Computed values

When a neutral vacant N site (Va_N) in Ta4N3 (I4/mmm, #139) (the lowest of the inequivalent N sites, removed N referred to the pure element) is calculated with RPBE on rescaled r2SCAN geometries (remark: not checked against measurements), the formation energy is 1.2 eV.